Task: estimate the transition-state theory on rev-vdW-DF2//r²SCAN+rVV10 result for the reaction C3H9OSi* + H* → C3H10OSi at a full inhibitor layer of (dimethylamino)trimethylsilane (bound by SiMe3(NMe2) + H* → SiC3H9* + C2H7N; 2.5 per nm²) on a-HfO₂ with an OH site density of 6.7 sites/nm² (slab cell with a surface area of 1.19 nm²) (remark: r2SCAN+rVV10 missed its lab check on layers' densities and losses; one patch of a glass that a learned potential made).
Answer: log10 of the net rate per site in s⁻¹, ignoring competing reactions (150 °C) -4.7, log10 of the net rate per site in s⁻¹, ignoring competing reactions (250 °C) -0.3, log10 of the net rate per site in s⁻¹, ignoring competing reactions (350 °C) 2.6 and log10 of the net rate per site in s⁻¹, ignoring competing reactions (450 °C) 4.7

Task: estimate the PBEsol on HSE06 geometries result for the model's 12 Si atoms bonded to three O and one Si in the Si in a stack of structural model 4 of SiO₂ on (001)-oriented Si (remark: atoms' shifts narrowly missed their lab check; one small model of the interface; the frozen core made Si's shifts 12% too large in test molecules).
Answer: mean initial-state Si 2p binding-energy shift (relative to the mean line inside the Si) 1.15 eV, lowest initial-state Si 2p binding-energy shift (relative to the mean line inside the Si) 0.99 eV and highest initial-state Si 2p binding-energy shift (relative to the mean line inside the Si) 1.30 eV

Q: What does r²SCAN give for tetragonal P42/nmc Hf₀.₅Zr₀.₅O₂ with Fe substituting 6.25% of the cation sites and charge-compensating vacancies on 1.56% of the O sites (cell and ions relaxed to zero stress, single Hf₁₅Zr₁₅Fe₂O₆₃ SQS cell) (remark: not checked against measurements)?
A: The calculated band gap (counting any defect levels) is 2.2 eV.

Task: estimate the HSE06 on r²SCAN geometries result for an O atom (bonded to 2 In, 1 Ga and 1 Zn; 2.87 Å from the defect) at interstitial H (charge +1; as a hydroxyl; nearest metals Ga at 2.5 Å, Ga at 2.5 Å, In at 2.7 Å, In at 2.7 Å and In at 3.0 Å) in a-InGaZnO₄ (cooling rate 3 K/ps) (remark: such values missed their lab check; a learned potential made the glass).
Answer: quadrupole coupling C_Q of ¹⁷O 2.66 MHz

Task: estimate the PBEsol on r²SCAN+rVV10 geometries result for a freestanding ZrO₂ membrane with (111) faces and 5 cation layers, derived from the centrosymmetric Pbcn polymorph (hkl in the 5.0 × 5.6 × 5.2 Å cell setting, 4 H₂O/48 Å² adsorbed on each face) (remark: not checked against measurements; the Pbcn crystal isn't quite a minimum; some molecules are loosely bound and turn easily; sensitive to the arrangement of H).
Answer: magnitude of the difference between its faces' vacuum levels 0.00 eV

Q: What does HSE06 give for a vacancy of Zn in wurtzite ZnO in P63mc (charge -1, spin 1/2, about Cs symmetry, nucleus: O with 4 Zn at 1.96 to 1.99 Å, 3.01 Å from the atom with the most spin, mean of 2 alike)?
A: The isotropic ¹⁷O hyperfine coupling a is -3.91 MHz, the axial ¹⁷O hyperfine coupling b (A∥ = a + 2b) is -5.59 MHz, the quadrupole coupling eQVzz/h of ¹⁷O is -0.54 MHz, the field-gradient asymmetry η is 0.40, the net spin on the atom (in its Voronoi cell) is 0.030 electrons and the net s spin on the atom (in its PAW sphere) is 0.001 electrons.

Task: estimate the BEEF-vdW on rescaled rev-vdW-DF2 geometries result for Hf_Si in NbSi₂(10-12) (Si-terminated, top-plane site) (remark: the same calculation in rev-vdW-DF2 missed its lab check on pure metals).
Answer: substitution energy (Hf taken from solid Hf, Si returned to solid Si) 1.19 eV and segregation energy (from the like site 4.1 Å deep, negative if this site is favored) -0.33 eV

Q: What does rev-vdW-DF2 give for a 3-atom Cu cluster on bare rutile TiO2(110) (lowest form found, unreacted with the surface) (remark: the same calculation in r2SCAN+rVV10 missed its lab check; depends on the slab's thickness)?
A: The binding energy per atom against isolated adatoms (positive if bound) is 0.47 eV, the energy to detach one atom as an isolated adatom is 0.65 eV, the energy per atom relative to the bulk metal is 1.30 eV and the binding energy per atom against free atoms (positive if bound) is 2.29 eV.